When a neutral titanium-site vacancy in TiNbC2 [R-3m, #166] (28-atom cell, μ_i = μ_i(pure element)) is calculated with r2SCAN meta-GGA (remark: doubtful: it includes the strain energy of another functional's geometry), the E_f is 6.68 eV.